First-principles data

When Al(C2H5)2 adsorbed on the Al/Ir termination of IrAl(110) is calculated with rev-vdW-DF2, the shortest interfacial Al–Ir bond, adsorbate Al to surface Ir is 2.40 Å, the shortest Al-Al bond length at the adsorbate/surface interface is 2.80 Å, the shortest interfacial C–Ir bond, adsorbate C to surface Ir is 2.25 Å, the longest Al–C bond in the adsorbed species is 2.38 Å, the max. C-C bond length (adsorbate) is 1.54 Å and the length of the Al–H bond in the adsorbed state is 2.02 Å.

When the AlHCl/Ir(111) adsorption system is calculated with rev-vdW-DF2 (remark: a bond is so stretched that an adsorbate may be little more than its pieces), the shortest interfacial Al–Ir bond, adsorbate Al to surface Ir is 2.47 Å, the shortest interfacial H–Ir bond, adsorbate H to surface Ir is 1.62 Å and the length of the Al–Cl bond in the adsorbed state is 2.09 Å.